GGA-PBEsol run on Wadsley–Roth Nb₁₂O₃₃W, -0.5% (100) biaxial strain finished: volume per atom = 14 Å3/atom